We ran rev-vdW-DF2 on the SiCl<sub>2</sub> adsorbate on Rh(111) and found that its nearest surface Rh distance from adsorbate Cl is 2.51 Å, its nearest surface Rh distance from adsorbate Si is 2.28 Å and its longest intra-adsorbate Cl-Si bond length is 2.19 Å.